DFT results

| Compound | Symmetry | Functional | Computed electronic band gap [eV] |
|---|---|---|---|
| As1 Na3 S4 | I-43m, #217 | r2SCAN meta-GGA | 1.96 |